DFT results

At the r2SCAN+rVV10 with HSE06 band edges level, the VN(100) (Fm3̄m)/FeGa₃(001) (P4₂/mnm) interface (remark: this method failed a lab check: a barrier's change between two metals on one substrate) shows an electron Schottky barrier of 0.46 eV and a hole Schottky barrier of 0.46 eV.

At the r2SCAN with HSE06 band edges level, a Pt/N-terminated diamond(111) Schottky junction (remark: this method failed its lab check) shows an electron Schottky barrier of 2.03 eV and a hole Schottky barrier of 3.27 eV.

According to r2SCAN with HSE06 band edges, a V₃Pd/SiGe(001) Schottky junction (remark: this method failed its lab check) has an electron Schottky barrier of 0.58 eV and a hole Schottky barrier of 0.45 eV.

According to r2SCAN+rVV10 with HSE06 band edges, the interface between CuZn(110) and Nb₂O₅(100) has an electron Schottky barrier of 0.37 eV.

According to r2SCAN with HSE06 band edges, VH2 on InP(001) (remark: this method failed its lab check) has an electron Schottky barrier of 0.21 eV and a hole Schottky barrier of 1.12 eV.

According to r2SCAN with HSE06 band edges, ReB2 on GaN(000-1) (remark: this method failed its lab check) has an electron Schottky barrier of 1.12 eV and a hole Schottky barrier of 2.03 eV.

According to r2SCAN with hybrid band edges, a-La₀.₇Lu₀.₃O₁.₀₉N₀.₂₇ on 4H-SiC (remark: a learned potential made the glass; this method failed a lab check: barrier for electrons) has a conduction band offset (La₀.₇Lu₀.₃O₁.₀₉N₀.₂₇ relative to 4H-SiC) of -0.135 eV.

According to r2SCAN with HSE06 band edges, NiSb on H-terminated diamond(001) (remark: this method failed its lab check) has an electron Schottky barrier of 4.89 eV and a hole Schottky barrier of 0.41 eV.

According to r2SCAN+rVV10 with HSE06 band edges, a Sn(100) contact to ML WSi₂N₄ (remark: this method failed a lab check: a barrier's change between two contacts, against spectra) has an electron Schottky barrier of 1.107 eV and a hole Schottky barrier of 1.587 eV.

According to r2SCAN+rVV10 with HSE06 band edges, the HoHg(110) (Pm3̄m)/La₂Zr₂O₇(110) (Fd3̄m) interface (remark: this method failed a lab check: a barrier's change between two metals on one substrate; 4f levels left out) has an electron Schottky barrier of 1.05 eV and a hole Schottky barrier of 4.50 eV.

At the r2SCAN with HSE06 band edges level, a W₂B/ZnO(101̄0) Schottky junction (remark: this method failed its lab check) shows an electron Schottky barrier of -0.06 eV and a hole Schottky barrier of 2.56 eV.

At the r2SCAN with HSE06 band edges level, a Sr₅Si₃/Si(001) Schottky junction, with In segregated at the interface (remark: this method failed its lab check) shows an electron Schottky barrier of 0.37 eV and a hole Schottky barrier of 0.75 eV.

According to r2SCAN+rVV10 with HSE06 band edges, the interface between Na(110) and zinc blende-type SiC(110) has an electron Schottky barrier of 0.35 eV.

At the r2SCAN+rVV10 with HSE06 band edges level, a Sb(011̄2) contact to ML Sb₂Te₃ (remark: this method failed a lab check: a barrier's change between two contacts, against spectra) shows an electron Schottky barrier of -0.159 eV and a hole Schottky barrier of 0.893 eV.

At the r2SCAN with HSE06 band edges level, a WSi₂/4H-SiC(0001) Schottky junction (remark: this method failed its lab check) shows an electron Schottky barrier of 1.90 eV and a hole Schottky barrier of 1.24 eV.

According to r2SCAN with hybrid band edges, a-B₀.₆Sm₀.₄O₁.₅ on ML WSe₂ (remark: a learned potential made the glass; this method failed its lab check; 4f levels left out) has a conduction band offset (B₀.₆Sm₀.₄O₁.₅ relative to WSe₂) of 2.225 eV and a valence band offset (hole barrier) of 3.255 eV.